Simulation summary

BiSe<sub>2</sub> (100) [C2/m]/ScAlN<sub>2</sub> (110) [Pmc2<sub>1</sub>] [wurtzite (10-10)] heterostructure | r2SCAN+rVV10 with HSE06 band edges | band offset VBM(film) − VBM(substrate): 1.00 eV | band offset CBM(film) − CBM(substrate): -2.51 eV
Fd-3m CoAl2O4(111) on P3121 GeO2(10-10) | r2SCAN+rVV10 with HSE06 band edges | band offset VBM(film) − VBM(substrate): 2.26 eV | band offset CBM(film) − CBM(substrate): 1.92 eV
ZnAs (010) [Pbca]/SrCN<sub>2</sub> (01-12) [R-3m] heterostructure | r2SCAN+rVV10 with HSE06 band edges | band offset VBM(film) − VBM(substrate): 1.37 eV | band offset CBM(film) − CBM(substrate): -2.13 eV
Cmcm DyCl3(001) on C2/m BiSe2(10-1) | r2SCAN+rVV10 with HSE06 band edges (remark: 4f levels left out) | band offset VBM(film) − VBM(substrate): -2.64 eV | band offset CBM(film) − CBM(substrate): 1.44 eV
P4mm BaTiO3(100) on P42/nmc ZrO2(001) | r2SCAN+rVV10 with HSE06 band edges | band offset VBM(film) − VBM(substrate): 1.04 eV | band offset CBM(film) − CBM(substrate): -1.36 eV
BaTiO<sub>3</sub> (100) [P4mm]/HfO<sub>2</sub> (001) [P4<sub>2</sub>/nmc] heterostructure | r2SCAN+rVV10 with HSE06 band edges | band offset VBM(film) − VBM(substrate): 1.06 eV | band offset CBM(film) − CBM(substrate): -1.96 eV
I-42d ZnSnP2(100) on F-43m InP(100), fit 2 | r2SCAN+rVV10 with dielectric-dependent hybrid r2SCAN band edges (remark: not checked against measurements) | band offset VBM(film) − VBM(substrate): 0.20 eV
Si<sub>2</sub>CN<sub>4</sub> (100) [Aea2]/Bi<sub>12</sub>SiO<sub>20</sub> (100) [I23] heterostructure | r2SCAN+rVV10 with HSE06 band edges | band offset VBM(film) − VBM(substrate): 0.36 eV | band offset CBM(film) − CBM(substrate): 2.93 eV
SnWO<sub>4</sub> (010) [Pnna]/RhF<sub>3</sub> (01-12) [R-3c] heterostructure | r2SCAN+rVV10 with HSE06 band edges | band offset VBM(film) − VBM(substrate): 0.92 eV | band offset CBM(film) − CBM(substrate): -0.55 eV
GaP (100) [F-43m]/InGaP<sub>2</sub> (001) [P-4m2] [zincblende (100)] heterostructure, coincidence cell 3 | HSE06 (remark: not checked against measurements) | band offset VBM(film) − VBM(substrate): -0.15 eV
SiC (111)B [F-43m]/K<sub>3</sub>Bi (0001) [P6<sub>3</sub>/mmc] heterostructure | r2SCAN+rVV10 with HSE06 band edges (remark: this method missed its lab check) | band offset VBM(film) − VBM(substrate): -0.38 eV
I-42d SiO2(101) on P63/mmc BN(0001) | r2SCAN+rVV10 with HSE06 band edges | band offset VBM(film) − VBM(substrate): -3.41 eV | band offset CBM(film) − CBM(substrate): -1.08 eV
R3m GeTe(11-20) on P63/mmc BaAgP(10-12) | r2SCAN+rVV10 with HSE06 band edges (remark: this method missed its lab check) | band offset VBM(film) − VBM(substrate): 0.12 eV | band offset CBM(film) − CBM(substrate): -0.02 eV
F-43m GaSb(100) on I-42d ZnSnAs2(100), fit 3 | r2SCAN+rVV10 with dielectric-dependent hybrid r2SCAN band edges (remark: not checked against measurements) | band offset VBM(film) − VBM(substrate): 0.44 eV | band offset CBM(film) − CBM(substrate): 0.38 eV
Pnnm FeSe2(010) on P63/m AcBr3(11-20) | r2SCAN+rVV10 with HSE06 band edges | band offset VBM(film) − VBM(substrate): 3.12 eV | band offset CBM(film) − CBM(substrate): -0.25 eV
Ba<sub>5</sub>Sb<sub>4</sub> (100) [Cmce]/PbS (100) [Fm-3m] heterostructure | r2SCAN+rVV10 with HSE06 band edges (remark: this method missed its lab check) | band offset VBM(film) − VBM(substrate): 0.12 eV | band offset CBM(film) − CBM(substrate): 0.52 eV